Calculated properties

harmonic transition-state theory on optB88-vdW//rev-vdW-DF2 predicts that the reaction Rh(CH2CHCHCH2)(Cp)* + H* → Rh(CH2CHCHCH2)* + CpH* on Rh(111) (remark: the same calculation in rev-vdW-DF2 missed its lab check on barriers; the saddle is only one stage's, and another may be higher; a lower path, on which other bonds change too, may exist; DFT didn't follow the whole path) has a log10 of the forward rate constant in s⁻¹ at 200 °C, per site at unit coverages of -2.7, a log10 of the forward rate constant in s⁻¹ at 300 °C, per site at unit coverages of 0.0, a log10 of the forward rate constant in s⁻¹ at 400 °C, per site at unit coverages of 1.9 and a log10(k_rev/s⁻¹) at 300 °C, per site at unit coverages of 0.8.
PBE0-D3(BJ)//ωB97X-D3(BJ) predicts that the gas-phase ion-pair dissociation e⁻ + SbF2 → SbF⁺ + F⁻ + e⁻ (remark: not checked against measurements) has a thermochemical threshold E_th(0 K) of 9.85 eV.
DFT-r2SCAN gives a Zn atom (bonded to 3 O and 1 H; to 4 O without the defect; 1.83 Å from the defect) at an O vacancy holding one H (charge +1; as H on metal; the missing O was bonded to 1 In and 3 Zn; nearest metals Zn at 1.9 Å, Zn at 1.9 Å, Zn at 1.9 Å, In at 2.4 Å and Zn at 3.4 Å) in amorphous In-Ga-Zn oxide (In:Ga:Zn = 1:1:4) (remark: not checked against measurements; a learned potential made the glass; without the cell's charged background, about 0.2 eV higher per unit of positive charge; with the core hole its sign may differ) a Zn 1s XPS binding energy shift (initial-state approximation) referenced to the mean of all Zn sites in the defect-free film of 0.54 eV and a Zn 1s binding energy shift in the initial-state approximation, relative to the same atom without the defect of 1.06 eV.
r2SCAN ΔSCF gives an In atom (neighbours O at 2.08, 2.13, 2.22 and 2.22 Å; H at 1.84 Å; nearest metal Zn at 2.97 Å; 1.84 Å from the defect) at an O vacancy holding one H (charge +1; as H on metal; the missing O was bonded to 4 In; nearest metals In at 2.0 Å, In at 2.2 Å, In at 2.8 Å, In at 3.0 Å and In at 3.6 Å) in amorphous In-Zn oxide (In:Zn = 5:1) (remark: not checked against measurements; a learned potential made the glass; without the cell's charged background, about 0.2 eV higher per unit of positive charge) an In 3d chemical shift in binding energy, referenced to the average of all In sites in the defect-free film of 0.44 eV.